Simulation summary

crystal  space group  system  method  result  expt.
As2S2Te  R3m  -  HSE06+D3(BJ)  calculated smallest direct gap 1.177 eV  -
C9H7N3OTe  P-1, No. 2  -  HSE06+D3  calculated smallest direct gap 2.725 eV; hole mass (harmonic mean over directions) 2.197 m_e  -
SnZnNa2Se4  I-42m, No. 121  1 GPa  HSE06  calculated smallest direct gap 2.756 eV; hole mass (harmonic mean over directions) 0.601 m_e  -
C10H6Cl2N2S2  P-1, No. 2  1 GPa  LDA  calculated smallest direct gap 2.418 eV  -
fluorite-type MgF2  -  -  HSE06  calculated smallest direct gap 9.347 eV  MgF2 (P42/mnm): band gap 12.2 eV
Ag5Se2Cl  C2/m, No. 12  biaxial ε_∥ = +1.6%, (001) plane  r2SCAN0  calculated smallest direct gap 3.163 eV  -
ZnMgSSe  Pm, No. 6  biaxial ε_∥ = -0.8%, (001) plane  HSE06  calculated smallest direct gap 3.148 eV  -
SnCs2F6  Fm-3m, No. 225  -  LDA  calculated smallest direct gap 6.004 eV  -
C14H4F6N4  P-1, No. 2  -  LDA  calculated smallest direct gap 1.912 eV  -
GaVO4  Cmmm  on the lattice of GaTaO4  LDA (VWN)  calculated smallest direct gap 0.346 eV  -
B3NP2  P3m1, No. 156  -  B3LYP  calculated smallest direct gap 2.725 eV  -
W2S3Se  R3m  -  r2SCAN+D3(BJ)  calculated smallest direct gap 1.146 eV  -